compound	symmetry	functional	remark	result
HfVSi	P4/nmm	HSE06 hybrid DFT	doubtful: it includes the strain energy of another functional's geometry	formation energy per atom -0.85 eV per atom
Cd5S2Se2Te	P1	HSE06 hybrid DFT	-	CBM effective mass 0.29 mₑ